Gd2Ru6Zn11 [R-3m, #166] was studied in DFT (r2SCAN), where its shear elastic modulus equals 53 GPa and its elastic modulus equals 137 GPa.
Within DFT (PBE), NaCeSe2 [R-3m, #166] is found to have a shear elastic modulus of 20 GPa and an elastic modulus of 50 GPa.